r2SCAN run on AlZnPt6 in P4/mmm, #123 finished: electronic DOS at the Fermi energy = 0.74 per eV per atom
r2SCAN+rVV10 run on Ni3Te2 in C2/m, #12 finished: electronic DOS at the Fermi energy = 0.74 per eV per atom
r2SCAN run on CrFeMnSe4 in P4122, #91 finished: electronic DOS at the Fermi energy = 0.062 per eV per atom
r2SCAN+U run on Mn2O3F in Amm2, #38 finished: electronic DOS at the Fermi energy = 0.10 per eV per atom